DFT results

Crystal; Case; Theory; Remark; Result
otherwise clean InP(111)A-2×2; "reaction H2(g) + Cl* → H* + HCl(g) (exchange with a surface group; the molecule's H atom bonds to the surface group's Cl atom, and the rest of the molecule stays on the surface) at a surface In atom, H on an adjacent P, 1.80 nm² surface cell"; HSE06-D3(BJ)//r²SCAN+rVV10; "not checked against measurements; the products lie above the transition state; the saddle covers only part of the step"; "Ea from the start of the path 0.43 eV; energy of the transition state above the separated reactants 0.33 eV; overall kinetic barrier for reaction and desorption (largest cumulative climb between any state and a later one) 1.41 eV"
initially bare amorphous HfO2, then modified (O replaced by 2 Cl: 2.5 per nm²); recoil ejection of HfCl4 from the surface, kick along the outward normal to the group HfCl4 as a whole with ligands that it shared with its neighbours, which has 2 Hf-O and 4 Cl-Hf bonds to the surface and whose Hf lies 2.38 Å below the highest atom, 1.19 nm² cell at 0 K, one trajectory after a recoil of 12.88 eV; r²SCAN molecular dynamics; "may be off, as the trajectory didn't conserve energy well; a learned potential made the glass"; "maximum restoring force on HfCl4 7.39 eV/Å; outward normal displacement Δz of HfCl4 at the force maximum 0.75 Å; HfCl4 desorption angle, measured from the normal as it comes clear 8 degrees; E∥ of HfCl4 as it clears the surface 0.01 eV; KE_rot + KE_vib of HfCl4 as it clears the surface 1.26 eV; kinetic energy of the substrate when the HfCl4 group clears the surface 1.36 eV"